Calculated properties

compound; symmetry; case; theory; result
GeVO4; I4_1md, tetragonal; absolute temperature 600 K; r2SCAN+U; "κ_ph 8.7 W m⁻¹ K⁻¹; lattice thermal conductivity κ_pure of isotopically pure material 8.7 W m⁻¹ K⁻¹; phonon thermal conductivity κ_ph in grains of size 100 nm 6.5 W m⁻¹ K⁻¹; lattice component of thermal diffusivity 2.2 mm²/s; isochoric heat capacity Cv 3.92 MJ/(m³ K); heat-capacity-weighted mean anharmonic linewidth relative to frequency (%) 3.6"
LaGaTe2; P2_1/m, monoclinic; absolute temperature 300 K; r2SCAN+rVV10; "κ_ph 1.1 W m⁻¹ K⁻¹; lattice thermal conductivity κ_pure of isotopically pure material 1.1 W m⁻¹ K⁻¹; phonon thermal conductivity κ_ph in grains of size 100 nm 0.77 W m⁻¹ K⁻¹; lattice component of thermal diffusivity 0.79 mm²/s; isochoric heat capacity Cv 1.38 MJ/(m³ K); heat-capacity-weighted mean anharmonic linewidth relative to frequency (%) 7.9"
CuCoAlO4; P4122; at 300 K; r2SCAN+U; "lattice contribution to the thermal conductivity parallel to a 29 W m⁻¹ K⁻¹; κ_L along b 29 W m⁻¹ K⁻¹; κ_lat (c axis) 30 W m⁻¹ K⁻¹"
CrBe2; P6_3/mmc, hexagonal; absolute temperature 300 K; r2SCAN; "lattice contribution to the thermal conductivity parallel to a 44 W m⁻¹ K⁻¹; κ_L along b 44 W m⁻¹ K⁻¹; κ_lat (c axis) 50 W m⁻¹ K⁻¹"
CsTmCdTe3; Cmcm, orthorhombic; absolute temperature 300 K; r2SCAN+rVV10; "κ_ph 1.1 W m⁻¹ K⁻¹; lattice thermal conductivity κ_pure of isotopically pure material 1.1 W m⁻¹ K⁻¹; phonon thermal conductivity κ_ph in grains of size 100 nm 0.88 W m⁻¹ K⁻¹; lattice component of thermal diffusivity 0.99 mm²/s; isochoric heat capacity Cv 1.12 MJ/(m³ K); heat-capacity-weighted mean anharmonic linewidth relative to frequency (%) 2.0"
Cs3LaY2S6; C2/m, monoclinic; absolute temperature 300 K; r2SCAN+rVV10; "κ_ph 2.6 W m⁻¹ K⁻¹; lattice thermal conductivity κ_pure of isotopically pure material 2.6 W m⁻¹ K⁻¹; phonon thermal conductivity κ_ph in grains of size 100 nm 1.8 W m⁻¹ K⁻¹; lattice component of thermal diffusivity 2.0 mm²/s; isochoric heat capacity Cv 1.31 MJ/(m³ K); heat-capacity-weighted mean anharmonic linewidth relative to frequency (%) 1.6"
CuHg2InS4; Pmn2_1, orthorhombic; absolute temperature 300 K; r2SCAN; "lattice contribution to the thermal conductivity parallel to a 1.7 W m⁻¹ K⁻¹; κ_L along b 0.93 W m⁻¹ K⁻¹; κ_lat (c axis) 1.1 W m⁻¹ K⁻¹"
AgPtO2; P2/m, monoclinic; absolute temperature 300 K; r2SCAN; "lattice contribution to the thermal conductivity parallel to a 3.7 W m⁻¹ K⁻¹; κ_L along b 18 W m⁻¹ K⁻¹; κ_lat (c axis) 7.1 W m⁻¹ K⁻¹"
CrZrO4; P2/c, monoclinic; absolute temperature 300 K; r2SCAN+U; "lattice contribution to the thermal conductivity parallel to a 10 W m⁻¹ K⁻¹; κ_L along b 6.9 W m⁻¹ K⁻¹; κ_lat (c axis) 10 W m⁻¹ K⁻¹"
Ga4SnO8; C2/m, monoclinic; absolute temperature 300 K; r2SCAN; "lattice contribution to the thermal conductivity parallel to a 9.0 W m⁻¹ K⁻¹; κ_L along b 20 W m⁻¹ K⁻¹; κ_lat (c axis) 12 W m⁻¹ K⁻¹"
Zn3Al2SeS5; R3, rhombohedral; absolute temperature 600 K; r2SCAN; "κ_ph 4.4 W m⁻¹ K⁻¹; lattice thermal conductivity κ_pure of isotopically pure material 4.4 W m⁻¹ K⁻¹; phonon thermal conductivity κ_ph in grains of size 100 nm 2.4 W m⁻¹ K⁻¹; lattice component of thermal diffusivity 2.3 mm²/s; isochoric heat capacity Cv 1.89 MJ/(m³ K); heat-capacity-weighted mean anharmonic linewidth relative to frequency (%) 3.0"
BaGd2Te4; Pnma, orthorhombic; absolute temperature 600 K; r2SCAN+rVV10; "lattice contribution to the thermal conductivity parallel to a 0.54 W m⁻¹ K⁻¹; κ_L along b 1.2 W m⁻¹ K⁻¹; κ_lat (c axis) 0.68 W m⁻¹ K⁻¹"